r2SCAN with HSE06 band edges predicts that Re on Si's site in zinc-blende GeSi (F-43m) (remark: unreliable, as a larger cell changes the relaxation energy greatly) has a mean phonon energy (electron capture at charge 0) of 31 meV.